DFT results

Crystal	Space group	System	Theory	Remark	Substitution energy [eV]
triclinic Ti8O15	P-1	substitutional F impurity at the O site (site 14 of 15), site fraction 1/30	r2SCAN meta-GGA	-	0.0
B2 RuAl	Pm-3m	Y substituting for Ru, 1 in 16	DFT-LDA	doubtful: it includes the strain energy of another functional's geometry	1.4
tetragonal ZrTiNi2Ge4	P4mm	substitutional As impurity at the Ge site (site 1 of 3), site fraction 1/16	GGA-PBEsol	-	-0.3
θ-CuGa2	P4/mmm	substitutional Zn impurity at the Cu site, site fraction 1/8	WC	doubtful: it includes the strain energy of another functional's geometry	0.4
trigonal Ni2AuIn2	P3m1	substitutional Pt impurity at the Au site (6-fold site), site fraction 1/6	r2SCAN meta-GGA	-	-0.2
Cd3Tl2Sb3	P-1	Se substituting for Sb (next to 3 Cd and 1 Sb), 1 in 12	HSE06 hybrid DFT	doubtful: it includes the strain energy of another functional's geometry	-0.2
La4CuO7	C2/m	Hf substituting for La (8-fold site), 1 in 12	GGA-PBEsol	doubtful: two programs disagree under PBEsol	0.1
trigonal Sc3NiGa2Al3	P31m	substitutional Cd impurity at the Ga site, site fraction 1/6	GGA-PBEsol	-	1.3
Sc8As4S3	C2/m	Zr substituting for Sc (next to 2 As and 3 S), 1 in 16	MS-PBEl	doubtful: it includes the strain energy of another functional's geometry	0.7
NiAs-type aluminium phosphide	-	substitutional Ge impurity at the P site, site fraction 1/24	HSE06 hybrid DFT	doubtful: it includes the strain energy of another functional's geometry	1.9
monoclinic Nb5V	C2/m	substitutional Mo impurity at the Nb site (site 3 of 3), site fraction 1/20	PET-OMAD-S (machine-learned potential)	-	-0.3
hexagonal silicon dioxide	P6_322	substitutional Pt impurity at the Si site, site fraction 1/12	r2SCAN meta-GGA	-	11.7